Computed values

Crystal; Symmetry; Case; Theory; Remark; Result
Ta3Pd2Zn; P4mm; on the lattice of Zr3Pd2Zn; optB86b-vdW; -; electronic density of states near the Fermi level (within about 0.2 eV) 0.800 states/eV per atom
Rb4Br3I; Cmmm; -; DFT-PBEsol; -; "lowest ω_opt(Γ) (< 0 if imaginary) 28.92 cm⁻¹; mean electronic dielectric constant ε∞ 2.665; polarization-averaged long-wavelength refractive index 1.633"
TaIr2Au; Immm; -; DFT (r2SCAN); -; "electronic density of states near the Fermi level (within about 0.4 eV) 0.579 states/eV per atom; highest Gamma-point phonon wavenumber of the calculated cell 172.4 cm⁻¹"
Ce3P4; R-3m; -; DFT-PBEsol; -; "elastic stiffness coefficient c44 41.95 GPa; ν_VRH 0.371; longitudinal wave speed cL in a polycrystal 4.153 km s⁻¹; transverse elastic wave velocity in the polycrystal 1.882 km s⁻¹; ΘD (elastic) 223.5 K"
SrPdCl4; I4/mcm; -; revTPSS; doubtful: it includes the strain energy of another functional's geometry; heat of formation -1.46 eV atom⁻¹
Mn2CoAl; F-43m; +1.5% (110) biaxial strain; DFT-PBEsol; "doubtful; without LO-TO splitting"; ω_max(Γ) 379 cm⁻¹
K6OTe2; P-3m1; -; PET-OMat-S (machine-learned potential); -; "Hill shear modulus 10.05 GPa; isotropic Young's modulus in the Voigt–Reuss–Hill (VRH) scheme 24.90 GPa; elastic stiffness coefficient c11 30.40 GPa; elastic stiffness coefficient c12 7.59 GPa; elastic stiffness coefficient c13 10.04 GPa; elastic stiffness coefficient c33 26.94 GPa"
SiSn; P-6m2; +2% (0001) biaxial strain; TM; -; cell volume per atom 27.4 A^3/atom